otherwise H-passivated Si(001)-(2×1) surface, band of the antisymmetric deformation of SiH3 bonded to Ge (2 modes per cell) at the reacting site after the step SiH3Cl(g) → SiH3* + Cl* (at neighbouring atoms of two dimers in one row (bare Ge and bare Ge)), lateral cell size 2.4 nm² by r2SCAN+rVV10 (remark: not checked against measurements; this method's intensities are noisy on Si and Ge, and weak ones by twofold or more; the product may have lower forms) -> infrared intensity (per cell, field normal to the surface) 2.9 km/mol
amorphous SiO2 with 4.1 OH per nm², band of the Mo-Cl stretch of Cl bonded to Mo (mixed with the skeletal bend at Si bonded to four O; skeletal bend at Mo bonded to four Cl and two O; 2 modes per cell) at the reacting site before the step O-H* + O-MoCl4* → (O)2MoCl3* + HCl (earlier: MoCl5 binds at O-H and loses Cl as HCl), 1.5 nm² cell by rev-vdW-DF2 (remark: not checked against measurements; one small patch, and a learned potential made the glass; less sure, as it couples to atoms that were held) -> infrared intensity (per cell, field normal to the surface) 68 km/mol